First-principles data

Q: What does PBEsol+D3(BJ) give for sulfur incorporated on the nitrogen sublattice (S_N) in willemite-II Si3N4 (space group I-43d) (site fraction 1/16) (remark: doubtful)?
A: The net spin moment of the cell is 0.145 μB and the largest spin moment on one atom is 0.013 μB.